First-principles data

ErW(CN)8·4H2O (P4/nmm, No. 129) | r2SCAN+rVV10 | E(VB) − E(VB−1) in the spin channel of the valence-band maximum 0.00 eV
KAgYBr6 (C2) | r2SCAN+rVV10 | E(VB) − E(VB−1) in the spin channel of the valence-band maximum 0.12 eV
CeBS3 (Pna21, No. 33) | DFT-r2SCAN | E(VB) − E(VB−1) in the spin channel of the valence-band maximum 0.00 eV | absolute energy difference between the majority- and minority-spin VBMs 1.07 eV
sodium bismuth neptunium selenide Na3BiNp2Se6 (C2/m, No. 12) | r2SCAN+rVV10 | E(VB) − E(VB−1) in the spin channel of the valence-band maximum 0.00 eV
InGeIrO6 (P-31c, No. 163) | DFT-r2SCAN | E(VB) − E(VB−1) in the spin channel of the valence-band maximum 0.37 eV
yttrium cobalt fluoride YCoF7 (P21/c, No. 14) | r2SCAN+U | E(VB) − E(VB−1) in the spin channel of the valence-band maximum 0.00 eV
MnGeF4 (Pmn21, No. 31) | r2SCAN+U | E(VB) − E(VB−1) in the spin channel of the valence-band maximum 0.00 eV
V2O4F (Cc, No. 9) | r2SCAN+U | E(VB) − E(VB−1) in the spin channel of the valence-band maximum 0.02 eV
potassium cerium magnesium bromide KCeMgBr6 (P-31c, No. 163) | r2SCAN+U | E(VB) − E(VB−1) in the spin channel of the valence-band maximum 0.00 eV | absolute energy difference between the majority- and minority-spin VBMs 1.40 eV
MnAsO4 (Cmmm) | r2SCAN+U | E(VB) − E(VB−1) in the spin channel of the valence-band maximum 0.18 eV
C26H24Br2CuN4O8 (P-1) | r2SCAN+rVV10 | E(VB) − E(VB−1) in the spin channel of the valence-band maximum 0.49 eV | absolute energy difference between the majority- and minority-spin VBMs 0.03 eV
cesium palladium fluoride CsPdF3 (Pm-3m, No. 221) | DFT-r2SCAN | E(VB) − E(VB−1) in the spin channel of the valence-band maximum 0.00 eV
barium rhodium bromide Ba5RhBr5 (C2/m, No. 12) | r2SCAN+rVV10 | E(VB) − E(VB−1) in the spin channel of the valence-band maximum 0.07 eV
cesium gadolinium chloride Cs3Gd2Cl9 (P-3m1, No. 164) | r2SCAN+rVV10 | E(VB) − E(VB−1) in the spin channel of the valence-band maximum 0.00 eV
Na2CaFeO4 (I-4) | r2SCAN+U | E(VB) − E(VB−1) in the spin channel of the valence-band maximum 0.00 eV
CaCoOS (P63mc, No. 186) | DFT-r2SCAN | E(VB) − E(VB−1) in the spin channel of the valence-band maximum 0.00 eV